DFT results

crystal, case, method, remark, nearest-neighbor distance dNN of the projectile at 13.9 fs [Å], nearest-neighbor distance dNN of the projectile at 16.7 fs [Å], nearest-neighbor distance dNN of the projectile at 30.9 fs [Å], nearest-neighbor distance dNN of the projectile at 47.2 fs [Å], nearest-neighbor distance dNN of the projectile at 66.8 fs [Å], nearest-neighbor distance dNN of the projectile at 86.2 fs [Å]
Si(100)-(2×1):F with one F per dimer Si atom, "one impact of a neutral 5 eV H atom, incident along the normal, aimed at a point 0.1 Å from the highest Si atom, on a line that passes 0.59 Å from F 1.5 Å above the top and 0.10 Å from Si at the top, slab at 0 K, depths below the host's highest atom, negative above it", r2SCAN molecular dynamics, "one trajectory, not a mean", 1.64, 1.13, 1.52, 1.54, 1.81, 2.92